Computed values

r²SCAN+rVV10//rev-vdW-DF2 predicts that Ru(Me-amd)2(CO)2 adsorbed on Ru(10-15) precovered with 5.9 CH3 per nm² (1.69 nm² cell, Me-amd: N,N'-dimethylacetamidinate) (remark: the same calculation in rev-vdW-DF2 missed its lab check on clean surfaces; the layer rearranges into a higher form than its reference, and a lower one may exist; an adsorbed state may be short-lived; the search may have missed a lower arrangement of the layer) has a ΔΔE_ads vs. clean surface (positive = weaker binding) of 3.78 eV.

optB88-vdW//rev-vdW-DF2 predicts that atomic H on Cp-precovered Ir(111) (1.9 Cp/nm²) (slab cell with a surface area of 1.61 nm²) (remark: the same calculation in rev-vdW-DF2 missed its lab check on clean surfaces; the layer has a lower arrangement that the search missed; the clean surface's cell may differ in width) has a ΔΔE_ads vs. clean surface (positive = weaker binding) of -0.02 eV.